## HfRb₄Te₄ (I4̄2m, #121), (110) face, 20.9 Å thick
PBEsol results
surface energy: 0.2 J m-2

## Co₇Fe₄Pt₃ (P4mm, #99), Ag-on-Fe substitution (site 1 of 4), x_Ag = 25%
SCAN+rVV10 results
density of electronic states g(E) within roughly 0.4 eV on either side of the Fermi level: 0.570 states/eV per atom
spin polarization near the Fermi level: -49.45 %
M_tot per cell: 23.11 μ_B
maximum atom-resolved spin moment: 2.947 μ_B

## Cu₆Pt (P1̄, #2)
PBEsol results
cell volume per atom: 12 Å3/atom

## IrPt (I41/amd)
PBEsol results
E_form: 0.1 eV per atom

## lanthanum diantimonide (P4/nmm, #129), (100) face, 4.5 Å thick
N12 results
E_vac − E_F: 3.3 eV

## zirconium molybdate (P3̄m1, #164), Au-on-Mo substitution, x_Au = 16.7%
rev-vdW-DF2 results
theoretical width of the largest electronic gap close to E_F: 2.459 eV
theoretical E_gap (HOMO-LUMO): 0.311 eV

## Bi₂S₃Sb₂Te₃ (Pm, #6), ultrathin sheet, number of layers: 2
HSEsol+SOC results
remark: doubtful
EA: 5.1 eV

## C₄HfMoZr₂ (C2/m, #12), (010) face, 4.8 Å thick
r2SCAN results
E_vac − E_F: 3.6 eV

## N₄SiSnZn₂ (Pmn2₁, #31), (110) face, 8.4 Å thick
HSE06 results
theoretical energy gap: 1.8 eV

## ReS₅SeTa₂ (Cm, #8)
rVV10 results
remark: without LO-TO splitting
maximum zone-center phonon frequency (no LO-TO splitting): 377 cm⁻¹

## Ga7P6As (Cm), Sb substituting for P (site 1 of 6), 1 in 12
optPBE-vdW results
energy of substitution: 1.0 eV

## CuFePt (Imm2, #44), neutral vacant Cu site, 27 atoms per supercell, pure elements as reference
r²SCAN+rVV10 results
remark: doubtful: it includes the strain energy of another functional's geometry
ΔE_f: 1.3 eV

## manganese(II) nitride (R3̄c, #167)
PBEsol+DMFT results
largest long-lived d-shell local moment in the paramagnetic state: 4.119 μ_B
maximum equal-time d-shell moment: 4.234 μ_B

## CuSr₂ (I4/mmm, #139)
PET-OMAD-S (machine-learned potential) results
E_form: 0.1 eV per atom

## Ge₃La₂Pd₄Si (P4̄m2, #115), neutral vacant Pd site (site 1 of 3), 30 atoms per supercell, pure elements as reference
HSE06 results
remark: doubtful: it includes the strain energy of another functional's geometry
ΔE_f: 2.2 eV

## Se₄Sn₃ (C2/m, #12), (001) face, 6.2 Å thick
PBEsol results
surface energy: 0.5 J m-2

## TiCr2 (Fd-3m), As substituting for Cr, 1 in 16
LDA results
remark: doubtful: it includes the strain energy of another functional's geometry
energy of substitution: -1.1 eV

## tungsten diselenide, ultrathin sheet
HSEsol results
EA: 3.6 eV

## Ti2Mo3Si4 (P21/c), (100) surface, 12.3 Å film
AM05 results
theoretical energy gap: 0.0 eV

## AlGa₃Y₄ (Pmm2, #25), neutral Y-on-Ga antisite defect (site 3 of 3), 32 atoms per supercell, pure elements as reference
r²SCAN+SOC results
remark: doubtful: it includes the strain energy of another functional's geometry
ΔE_f: 2.9 eV

## SrMgAu (Pnma), (001) surface, 17.8 Å film
r2SCAN results
density of electronic states g(E) within roughly 0.2 eV on either side of the Fermi level: 0.546 states/eV per atom

## Co₂Ir₃W, (110)-cut slab, ~8 Å thick, indexed on the ordered crystal's axes
BEEF-vdW results
magnetic moment: 0.5 Bohr magnetons per atom

## BiN₂STi₄ (P6̄m2, #187), (112̄0) face, 8.0 Å thick
HSE12 results
theoretical energy gap: 0.0 eV

## PtS₅Sn₃Te₃ (Cm, #8), neutral O interstitial, 24 atoms per supercell, pure elements as reference
N12 results
remark: doubtful: it includes the strain energy of another functional's geometry
ΔE_f: -1.3 eV